## MnSe in R3̄m, Nᵢ⁰ defect, 28-atom cell, Mn-rich
PET-OMat-S (machine-learned potential) results
formation energy: 1.34 eV

## Al3As2Sb in Cm, neutral As vacancy, 30-atom cell, from the pure elements
PBE results
formation energy: 3.89 eV

## NiSiTa in F4̄3m, Si_Ni⁰ defect, 24-atom cell, from the pure elements
PBE results
remark: doubtful: it includes the strain energy of another functional's geometry
formation energy: 2.56 eV

## Cd₃Se₂Te in P3m1, Vac_Cd⁰ defect (site 6 of 6), 36-atom cell, from the pure elements
MACE-MPA-0 (machine-learned potential) results
formation energy: 2.35 eV